Simulation summary

1. monoclinic As2 Ta1 (C2/m), electron carriers: r²SCAN+SOC (remark: The undoped crystal's own electrons and holes change the coefficient by 10 μV/K or more up to 10²⁰ per cm³ at 300 K, up to 10²⁰ at 600 K and up to 10²⁰ at 900 K, and the second set's often at heavier doping and lower temperature too. Those values, of which some even have their sign reversed, hang on the overlap, and on giving electrons and holes the same relaxation time. r2SCAN can close a real gap. HSE06 gives these bands no gap) Seebeck coefficient at 900 K (doping 1e+18 per cm³) -25 μV/K, Seebeck coefficient at 900 K (doping 1e+19 per cm³) -27 μV/K, Seebeck coefficient at 900 K (doping 1e+20 per cm³) -42 μV/K, Seebeck coefficient at 900 K (doping 1e+21 per cm³) -68 μV/K
2. black ZnP$_2$, electron carriers: HSE06+SOC Seebeck coefficient at 900 K (doping 1e+18 per cm³) -668 μV/K, Seebeck coefficient at 900 K (doping 1e+19 per cm³) -471 μV/K, Seebeck coefficient at 900 K (doping 1e+20 per cm³) -280 μV/K, Seebeck coefficient at 900 K (doping 1e+21 per cm³) -103 μV/K
3. Rb4CaBr6 (R-3c), electrons: r²SCAN+SOC Seebeck coefficient at 900 K (doping 1e+18 per cm³) -512 μV/K, Seebeck coefficient at 900 K (doping 1e+19 per cm³) -316 μV/K, Seebeck coefficient at 900 K (doping 1e+20 per cm³) -137 μV/K
4. tetragonal Ag2 Hg1 S4 Si1 (I-42m), hole transport: HSE06+SOC Seebeck coefficient at 900 K (doping 1e+18 per cm³) 729 μV/K, Seebeck coefficient at 900 K (doping 1e+19 per cm³) 531 μV/K, Seebeck coefficient at 900 K (doping 1e+20 per cm³) 335 μV/K, Seebeck coefficient at 900 K (doping 1e+21 per cm³) 159 μV/K
5. monoclinic S1 Se1 (C2), hole transport: HSE06+SOC Seebeck coefficient at 900 K (doping 1e+18 per cm³) 761 μV/K, Seebeck coefficient at 900 K (doping 1e+19 per cm³) 563 μV/K, Seebeck coefficient at 900 K (doping 1e+20 per cm³) 366 μV/K, Seebeck coefficient at 900 K (doping 1e+21 per cm³) 185 μV/K
6. tetragonal Cd1 Mg1 S4 Zn2 (I-42m), hole transport: HSE06+SOC Seebeck coefficient at 900 K (doping 1e+18 per cm³) 766 μV/K, Seebeck coefficient at 900 K (doping 1e+19 per cm³) 568 μV/K, Seebeck coefficient at 900 K (doping 1e+20 per cm³) 371 μV/K, Seebeck coefficient at 900 K (doping 1e+21 per cm³) 185 μV/K
7. monoclinic Na1 Sb1 (P2$_1$/c), hole transport: HSE06+SOC Seebeck coefficient at 900 K (doping 1e+18 per cm³) 194 μV/K, Seebeck coefficient at 900 K (doping 1e+19 per cm³) 497 μV/K, Seebeck coefficient at 900 K (doping 1e+20 per cm³) 314 μV/K, Seebeck coefficient at 900 K (doping 1e+21 per cm³) 129 μV/K
8. trigonal Al4 Ba1 Ca1 O8 (P-31m), electron carriers: r²SCAN+SOC Seebeck coefficient at 900 K (doping 1e+18 per cm³) -522 μV/K, Seebeck coefficient at 900 K (doping 1e+19 per cm³) -326 μV/K, Seebeck coefficient at 900 K (doping 1e+20 per cm³) -147 μV/K
9. monoclinic Ag3 P7 Sn1 (P2$_1$/m), electron carriers: HSE06+SOC Seebeck coefficient at 900 K (doping 1e+18 per cm³) -617 μV/K, Seebeck coefficient at 900 K (doping 1e+19 per cm³) -446 μV/K, Seebeck coefficient at 900 K (doping 1e+20 per cm³) -255 μV/K, Seebeck coefficient at 900 K (doping 1e+21 per cm³) -91 μV/K
10. hexagonal Li2 Pd1 (P6/mmm), electron carriers: r²SCAN+SOC (remark: The undoped crystal's own electrons and holes change the coefficient by 10 μV/K or more up to 10²¹ per cm³ at 300 K, up to 10²¹ at 600 K and up to 10²¹ at 900 K, and the second set's often at heavier doping and lower temperature too. Those values hang on the overlap, and on giving electrons and holes the same relaxation time. HSE06 gives these bands no gap) Seebeck coefficient at 900 K (doping 1e+18 per cm³) -10 μV/K, Seebeck coefficient at 900 K (doping 1e+19 per cm³) -10 μV/K, Seebeck coefficient at 900 K (doping 1e+20 per cm³) -10 μV/K, Seebeck coefficient at 900 K (doping 1e+21 per cm³) -10 μV/K
11. zincblende AgI, electron carriers: HSE06+SOC Seebeck coefficient at 900 K (doping 1e+18 per cm³) -441 μV/K, Seebeck coefficient at 900 K (doping 1e+19 per cm³) -249 μV/K, Seebeck coefficient at 900 K (doping 1e+20 per cm³) -94 μV/K
12. hexagonal As4 Br1 K1 O6 (P6/mmm), electron carriers: HSE06+SOC Seebeck coefficient at 900 K (doping 1e+18 per cm³) -754 μV/K, Seebeck coefficient at 900 K (doping 1e+19 per cm³) -556 μV/K, Seebeck coefficient at 900 K (doping 1e+20 per cm³) -359 μV/K, Seebeck coefficient at 900 K (doping 1e+21 per cm³) -172 μV/K
13. tetragonal As1 Ca2 (I4/mmm), electron carriers: r²SCAN+SOC (remark: The undoped crystal's own electrons and holes change the coefficient by 10 μV/K or more up to 10²⁰ per cm³ at 300 K, up to 10²⁰ at 600 K and up to 10²¹ at 900 K, and the second set's often at heavier doping and lower temperature too. Those values hang on the overlap, and on giving electrons and holes the same relaxation time. r2SCAN can close a real gap. HSE06 gives these bands a gap of 0.39 eV) Seebeck coefficient at 900 K (doping 1e+18 per cm³) -34 μV/K, Seebeck coefficient at 900 K (doping 1e+19 per cm³) -35 μV/K, Seebeck coefficient at 900 K (doping 1e+20 per cm³) -43 μV/K, Seebeck coefficient at 900 K (doping 1e+21 per cm³) -72 μV/K
14. monoclinic B2 Ba1 F8 (C2/m), hole transport: r²SCAN+SOC (remark: The holes are so heavy that they may hop rather than move in bands, which the calculation assumes) Seebeck coefficient at 900 K (doping 1e+18 per cm³) 933 μV/K, Seebeck coefficient at 900 K (doping 1e+19 per cm³) 735 μV/K, Seebeck coefficient at 900 K (doping 1e+20 per cm³) 537 μV/K, Seebeck coefficient at 900 K (doping 1e+21 per cm³) 340 μV/K
15. Sr(OH)2·H2O (Pmc21), electrons: HSE06+SOC Seebeck coefficient at 900 K (doping 1e+18 per cm³) -546 μV/K, Seebeck coefficient at 900 K (doping 1e+19 per cm³) -349 μV/K, Seebeck coefficient at 900 K (doping 1e+20 per cm³) -166 μV/K
16. orthorhombic Mg2 O3 Sr1 (Immm), electron carriers: r²SCAN+SOC Seebeck coefficient at 900 K (doping 1e+18 per cm³) -546 μV/K, Seebeck coefficient at 900 K (doping 1e+19 per cm³) -350 μV/K, Seebeck coefficient at 900 K (doping 1e+20 per cm³) -177 μV/K, Seebeck coefficient at 900 K (doping 1e+21 per cm³) -75 μV/K